DFT results

Compound & Space group & System & Theory & Result & observed \\
\hline
BaGa2Sb2O7 & R32 & (0001) surface plane & r2SCAN & specific surface energy 0.65 J/m² & - \\
CuGa2AsS2 & I-4m2 & - & r2SCAN & D_calc 4.74 g cm⁻³; E_compound − E_competing phases 39 meV/atom; cohesion energy 3.63 eV per atom & - \\
BaRhBi2 & Cmcm & - & PBEsol & bulk modulus B_0 59 GPa & - \\
Zn2AsI & I-42d & temperature: 300 & PBEsol & largest eigenvalue of the κ_l tensor at 300 K (Peierls–Boltzmann equation, DFT-PBEsol) 1.56 W m⁻¹ K⁻¹; orientation-averaged κ_ph at 300 K with all elements monoisotopic, from PBEsol Boltzmann transport 1.47 W m⁻¹ K⁻¹; PBEsol-BTE ratio of four-phonon to total scattering for heat-transporting modes at T = 300 K 20.4 %; thermal-conductivity-weighted median phonon mean free path Λ_50 at 300 K (Boltzmann transport, PBEsol) 24.0 nm; κ_L along a at 300 K (PBEsol, phonon BTE) 1.41 W m⁻¹ K⁻¹; BTE-calculated LTC parallel to the b axis at 300 K using the PBEsol functional 1.41 W m⁻¹ K⁻¹ & - \\
BaAg2MnV2O8 & P-3 & - & r2SCAN+U & ΔE_f -2.14 eV per atom & - \\
Na2GeO3 & Cmc21 & - & strained cells' stresses (r2SCAN) & P-wave modulus (AMSET input) 101 GPa & - \\
olivine-type Mg2SiS4 & Pnma & - & HSE06 & theoretical E_g (direct) 4.02 eV & - \\
Al4CO4 & Cmc21 & - & DD-r2SCANH & E_g^dir − E_g (DD-r2SCANH) 0.14 eV & - \\
Sr2ScTaO6 & P21/c & - & Boltzmann equation in r2SCAN & relative coherence contribution to the lattice thermal conductivity at 300 K (BTE, r2SCAN) 17.19 %; r2SCAN Boltzmann-transport lattice thermal conductivity anisotropy (highest/lowest direction) at 300 K 1.10; κ_lat along the lowest-conductivity axis (T = 300 K, r²SCAN) 3.21 W m⁻¹ K⁻¹; mean fractional phonon linewidth at T = 300 K from r²SCAN Boltzmann transport calculations 2.88 %; r2SCAN BTE lattice thermal conductivity at 300 K, averaged over x, y and z 3.35 W m⁻¹ K⁻¹ & - \\
NaCl-type YSb & - & - & r2SCAN & D_calc 5.85 g cm⁻³; cohesion energy 4.73 eV per atom; DOS(E_F) 0.108 per eV per atom & density = 5.97 g/cm³ (cubic), cohesive energy = 911 kJ/mol, or 4.72 eV per atom (heats of formation) \\
Nd3ZnO & Cmcm & - & r2SCAN & electrical resistivity due to phonon scattering at 300 K along the least resistive direction 83.73 uOhm cm & - \\
Hf9W4Fe & P63/mmc & - & r2SCAN & bulk modulus B_0 145 GPa & - \\